DFT results

Compound & Symmetry & Case & Functional & Remark & Result \\
\hline
Cd3In2GeO8 & P1 & Ga substituting for Cd (site 1 of 3), 1 in 6 & BLYP & doubtful: it includes the strain energy of another functional's geometry & substitutional energy -1.80 eV \\
Li$_3$AlGa$_2$O$_6$ & Cm & - & MACE-MPA-0 (machine-learned potential) & - & atomic volume 11.0 Å^3/atom \\
Fe$_8$CoRhPt$_2$ & C2/m & - & DFT (PBEsol) & - & magnetic moment per atom 2.12 Bohr magnetons per atom \\
CaY2In9 & P4/mmm & neutral In vacancy (site 2 of 4), 24-atom cell, from the pure elements & DFT (PBEsol) & doubtful & defect formation energy 1.24 eV \\
Ca$_3$Y & P4/nmm & - & WC & doubtful: it includes the strain energy of another functional's geometry & heat of formation 0.05 eV per atom \\
Li3BrI2 & Imm2 & (100) surface, 10.9 Å film & HSE06 hybrid DFT & - & average nearest-neighbor distance 2.565 Å; film thickness t from the outermost nuclear positions 9.128 Å; shortest nearest-neighbor distance 2.424 Å \\
WMo$_4$Al & P$\bar{1}$ & - & HSE06 hybrid DFT & - & theoretical energy band gap 0.00 eV \\
GaAl$_4$P$_4$As(010) slab & Cm & 3.9 Å thick layer & PBEsol+D3 & - & theoretical energy band gap 2.10 eV \\
Zr$_2$Ge(101) slab & I4/mcm & 10.4 Å thick layer & DFT (PBEsol) & - & density of electronic states g(E) within roughly 0.2 eV on either side of the Fermi level 0.808 states/eV per atom \\
IrO3 & R-3c & neutral O vacancy, 32-atom cell & v2-sregTM & - & density of electronic states g(E) within roughly 0.4 eV on either side of the Fermi level 0.588 states/eV per atom \\
Na$_2$SrCoO$_4$ & I$\bar{4}$ & - & r2SCAN+rVV10 & - & electron effective mass m* 1.94 m_e \\
GaAl4AsSb4 & R3m & (11-20) surface, 8.6 Å film & PET-OMat-S (machine-learned potential) & - & surface energy γ 0.51 J m-2 \\